Simulation summary

monoclinic indium gallium zinc oxide [P2/m], W at the In position next to Sn at the In position, ordered alloy phase; r²SCAN; triple donor level (3+/2+) above Ev: 1.42 eV
triclinic C21H14BrClN2 [P-1], S at the Cl position; r2SCAN+rVV10 with HSE06 band edges (remark: Its formation energy is below zero at every Fermi level, so either the crystal takes up this defect in bulk, or a competing phase that would limit it isn't listed); acceptor level (0/-) above Ev: 2.19 eV; acceptor level (0/-) below Ec: 1.83 eV
triclinic dimagnesium diborate [P-1], Li at the Mg position, 2i site at (0.27, 0.63, 0.9); DD-RSH-CAM (remark: further charges may be stable); acceptor level (0/-) above Ev: 2.65 eV; acceptor level (0/-) below Ec: 7.05 eV
tetragonal ordered ZnSe0.5S0.5 [P-4m2], interstitial S; HSE; double donor level (2+/+) above Ev: 0.01 eV; double donor level (2+/+) below Ec: 2.75 eV; donor level (+/0) above Ev: 0.45 eV; donor level (+/0) below Ec: 2.31 eV
cubic carbon [Fd-3m], interstitial H next to an As substitutional; r²SCAN (remark: As_C–H_i(+2) is lower with its parts further apart); double donor level (2+/+) above Ev: 0.09 eV
CuScHfSe4 [Imma], Mg on Cu's site; HSE (remark: further charges may be stable); donor level (+/0) above Ev: 0.59 eV; donor level (+/0) below Ec: 0.00 eV
orthorhombic AgNb3O8 [Ibam], Nb-on-Ag antisite defect; HSE; transition level (4+/3+) above Ev: 2.17 eV; transition level (4+/3+) below Ec: 0.87 eV
WZ gallium monoarsenide, O at the As position; HSE; transition level (+/-) above Ev: 1.03 eV; transition level (+/-) below Ec: 0.31 eV
triclinic K3AlAs2 [P-1], Ge at the As position, 2i site at (0.3, 0.66, 0.81); HSE (remark: further charges may be stable); acceptor level (0/-) above Ev: 0.72 eV; acceptor level (0/-) below Ec: 0.44 eV
Ga4GeSb2Te [I-42m], O on Sb's site; r2SCAN+rVV10 with HSE06 band edges; transition level (+/-) above Ev: 0.30 eV; transition level (+/-) below Ec: 0.61 eV
stannite-type copper zinc tin selenide, Sb at the Sn position; r2SCAN with HSE06 band edges; donor level (+/0) above Ev: 0.41 eV; donor level (+/0) below Ec: 0.19 eV
tetragonal TiSnO4 [I4_1md], interstitial Sn; DD-RSH-CAM; transition level (4+/3+) above Ev: 3.46 eV; transition level (4+/3+) below Ec: 1.08 eV
monoclinic ordered CuGa0.5Al0.5SeS [C2], missing S atom; r2SCAN with HSE06 band edges; transition level (2+/0) above Ev: 0.35 eV; transition level (2+/0) below Ec: 1.82 eV; acceptor level (0/-) above Ev: 1.54 eV; acceptor level (0/-) below Ec: 0.63 eV; double acceptor level (-/2-) above Ev: 1.88 eV; double acceptor level (-/2-) below Ec: 0.29 eV
BeSnP2 [I-42d], Sn vacancy; r2SCAN with HSE06 band edges (remark: further charges may be stable); double donor level (2+/+) above Ev: 0.02 eV; double donor level (2+/+) below Ec: 1.62 eV; donor level (+/0) above Ev: 0.35 eV; donor level (+/0) below Ec: 1.29 eV
monoclinic RbGaCr2O8 [C2/m], missing Rb atom; HSE; double donor level (2+/+) above Ev: 0.42 eV; double donor level (2+/+) below Ec: 3.35 eV; transition level (+/-) above Ev: 1.17 eV; transition level (+/-) below Ec: 2.60 eV
trigonal ordered Ga0.5Al0.5N [P3m1], Mg at the Al position; HSE (remark: further charges may be stable); acceptor level (0/-) above Ev: 0.41 eV; acceptor level (0/-) below Ec: 3.80 eV
monoclinic ordered CuAlTe1.5S0.5 [C2], missing Al atom; HSE (remark: further charges may be stable); double acceptor level (-/2-) above Ev: 0.75 eV; double acceptor level (-/2-) below Ec: 1.31 eV; triple acceptor level (2-/3-) above Ev: 1.24 eV; triple acceptor level (2-/3-) below Ec: 0.82 eV
zinc-blende SiGe [F-43m], Ge vacancy, an ordered alloy; HSE (remark: v_Ge(-2) can rearrange into a lower defect; v_Ge(-3) can rearrange into a lower defect); triple acceptor level (2-/3-) above Ev: 1.03 eV; triple acceptor level (2-/3-) below Ec: 0.06 eV
tetragonal Zn2SnSe4 [I-4], Sb at the Sn position; r2SCAN+rVV10 with HSE06 band edges; donor level (+/0) above Ev: 1.01 eV; donor level (+/0) below Ec: 0.76 eV; acceptor level (0/-) above Ev: 1.41 eV; acceptor level (0/-) below Ec: 0.36 eV
monoclinic zirconium(IV) oxide [P2_1/c], interstitial Cl; HSE (remark: further charges may be stable); transition level (3+/+) above Ev: 1.35 eV; transition level (3+/+) below Ec: 3.90 eV; transition level (+/-) above Ev: 1.96 eV; transition level (+/-) below Ec: 3.30 eV
defect chalcopyrite ZnGa2S4 [I-4], interstitial H; HSE; transition level (+/-) above Ev: 2.65 eV; transition level (+/-) below Ec: 0.89 eV
monoclinic YPS [P2_1/m], interstitial O; DD-RSH-CAM; double donor level (2+/+) above Ev: 1.53 eV; double donor level (2+/+) below Ec: 7.54 eV; donor level (+/0) above Ev: 2.37 eV; donor level (+/0) below Ec: 6.70 eV; transition level (0/2-) above Ev: 3.80 eV; transition level (0/2-) below Ec: 5.26 eV
SrTiN2 [P4/nmm], Sr vacancy; HSE (remark: further charges may be stable); transition level (+/2-) above Ev: 0.27 eV; transition level (+/2-) below Ec: 1.69 eV
monoclinic In6Se7 [P2_1/m], P at the Se position, 2e Wyckoff site, (x, y, z) = (0.24, 0.25, 0.23); HSE; acceptor level (0/-) above Ev: 0.00 eV; acceptor level (0/-) below Ec: 0.31 eV